DFT results

tetragonal Pt2BaS3 [P4_12_12] (temperature: 300) was studied in DFT-HSE06, where its lattice thermal cond. κ_latt ∥ c (T = 300 K, HSE06, Boltzmann eq.) equals 0.98 W/m-K.
Within DFT-r2SCAN, Cu2AlBTe4 [I-4] is found to have a total magnetic moment per atom of 0.00 μ_B/atom.
Within DFT-r2SCAN, tetragonal CdO2 [P4_2/mnm] is found to have an atomic volume of 12.9 Å^3/atom.
Within LDA against the same mixture relaxed again, monoclinic W2BaLi2O8 [C2/c] (compare: mixture) is found to have an E(compound) − E(competing-phase mixture) in DFT-LDA of 39 meV atom⁻¹.
hexagonal BeLi2BCN [P-6m2] was studied in TASK, where its computed difference between the minimum direct gap and the fundamental gap with the TASK functional equals 0.47 eV.
trigonal HfCs2F6 [P-3m1] was studied in HSE06, on the structure from r2SCAN0, where its ε∞ (HSE06) equals 2.18.
The (010) surface of HfZrOsPdSb2 [Pmm2] was studied in DFT-r2SCAN (remark: may be polar), where its surface energy σ equals 1.69 J/m2.
Within r2SCAN+rVV10, monoclinic Bi2TlSbTe2I6(111) surface [C2] is found to have a surface energy σ of 0.18 J/m2.
cubic FrH [Pm-3m] was studied in DD-r2SCANH with spin-orbit coupling, where its lowest direct band-to-band transition energy minus band gap in DD-r2SCANH equals 0.00 eV.
Zn2Sn5As8 [P-42m] was studied in r2SCAN+rVV10, where its volumetric mass density equals 5.60 g/cm^3 and its cohesive energy (E_coh) equals 3.17 eV/atom.
Na5Ca4V4O16F [I-4] was studied in DFT-HSE06, where its computed band gap Eg equals 5.49 eV.
Within DFT-r2SCAN, TlIn2Bi [P4/mmm] is found to have an atomic volume of 29.3 Å^3/atom.
Within DFT-r2SCAN, the (111) surface of BaTi6O13 [P-1] is found to have a surface energy σ of 0.87 J/m2.
Within MPB, on r2SCAN+rVV10 with the gap of HSE06, tetragonal Al4Ga2Sb3As3 [I-42d] is found to have a shortest wavelength with anomalous dispersion in a waveguide of 830 nm.
Within r2SCAN+rVV10, SnSbTe [P3m1] is found to have an atomic volume of 31.8 Å^3/atom.
tetragonal Al2Pd5Hf [I4/mmm] was studied in DFT-r2SCAN, where its atomic volume equals 14.9 Å^3/atom.
Within strained cells' stresses (r2SCAN+rVV10), monoclinic Pd3As2Se4 [C2/c] (temperature: 600, bands: hse06, carriers: electrons, doping: 19) is found to have an AMSET input longitudinal modulus of 90 GPa.
Within DFT-r2SCAN, trigonal Cr2Mg6S9 [P-31m] is found to have an atomic volume of 17.7 Å^3/atom.
hexagonal TiHf3 [P6_3/mmc] (wavelength: 633, thickness: 10) was studied in DFT-r2SCAN, where its smallest principal plasma frequency ħω_p equals 3.83 eV, its second-highest principal plasma energy divided by the highest equals 0.98, its optical reflectance for 633 nm light equals 56 %, its negative of the ratio of the real to the imaginary part of the permittivity at 633 nm equals 0.00, its CIE 1976 lightness (L*) equals 81 and its a* equals -4.
trigonal NbZn2LaN4 [P3_121] was studied in r2SCAN with independent particles and HSE06's gap, at 589 nm, where its optical birefringence at λ = 589 nm (provided ħω is below the direct bandgap) equals 0.009 and its refractive index at 589 nm (for photon energies below the direct gap) equals 2.76.
orthorhombic CdCaSiS4 [Ama2] was studied in r2SCAN+rVV10, where its atomic volume equals 22.1 Å^3/atom.
rhombohedral HgCaSe2 [R-3m] was studied in DFT-r2SCAN, where its total magnetic moment per atom equals 0.00 μ_B/atom.
Within DFT-r2SCAN, the (11-23) surface of AlGe2Si2As [P3m1] (remark: may be polar) is found to have a surface energy σ of 1.29 J/m2.
Within r2SCAN+U, triclinic VCaO3 [P-1] is found to have an atomic volume of 11.9 Å^3/atom.
Within DFT-r2SCAN, rhombohedral As2Te2O9 [R-3c] is found to have a formation enthalpy of -1.14 eV/atom.
Within DD-r2SCANH with spin-orbit coupling, MoNS [R-3m] is found to have a computed band gap Eg of 1.97 eV.
HfP2O7 [P21/c] was studied in HSEsol, where its computed band gap Eg equals 7.31 eV.
As measured, HfO2 (phase not stated) has a thermal conductivity of 1.73 W/(m K) (ceramic, density 9.0 g/cm3). Within Boltzmann equation in PET-MAD, on a structure that the potential relaxed and DFT didn't, tetragonal HfO2 [I4_1/amd] (temperature: 300, grain: 20) is found to have a mean phonon thermal conductivity κph at 300 K from the Peierls-Boltzmann equation with a learned interatomic potential of 13.45 W/m-K, a lattice thermal conductivity along the most conductive direction at 300 K from the Boltzmann transport equation with a machine-learned potential of 16.26 W/m-K, a min. principal κL (300 K, BTE, MLIP) of 7.81 W/m-K, a ratio of maximum to minimum directional lattice thermal conductivity at 300 K from the Boltzmann transport equation with a machine learning interatomic potential of 2.08, a κL,avg (300 K, isotopically pure, BTE, MLIP) of 13.49 W/m-K and a mode-averaged relative phonon linewidth ⟨Γ/ω⟩ (MLFF + BTE, 300 K) of 1.66 %.
Within DFT-r2SCAN, orthorhombic WRuYO6 [Pna2_1] is found to have a largest atom-resolved magnetic moment of 0.61 μ_B, a magnetisation μ0M of 0.11 T and a FM stabilisation energy against the most favourable competing order of 4 meV per magnetic atom.
Within DFT-PBEsol, tetragonal PtLi3Ge3 [P-4m2] is found to have a formation enthalpy of -0.43 eV/atom.
trigonal Au3PdH [P3m1] was studied in DFT-r2SCAN, where its atomic volume equals 14.5 Å^3/atom.
Within r2SCAN, at 300 K with vibrations, monoclinic Al2NiDy2Sr4O11 [C2/m] is found to have a r2SCAN volume at 300 K including vibrational effects of 12.67 Å^3/atom.